Calculated properties

At the r2SCAN+rVV10 level, C14H12Co3N2O12 (space group P-1, no. 2) shows a hole mass 6° off [1−10] of 29 m_e.
At the r2SCAN+rVV10 level, Hg2Br3F (space group C2/m) shows a hole effective mass at 12° from the a axis of 1.7 m_e, a b-axis hole mass mh,b of 2.5 m_e and a hole effective mass at 12° from the normal to the ab plane of 5.9 m_e.